DFT results

[r²SCAN+rVV10] MoCl5 adsorbate on a clean wurtzite ZnO(10-10) slab, coverage 0.75 per nm², intact (remark: a bond of the surface opens): d_min(Cl_ads-Zn_surf) = 2.24 Å, d_min(Mo_ads-O_surf) = 1.85 Å, largest-magnitude change in Mo-Cl bond length on adsorption (signed) = 0.367 Å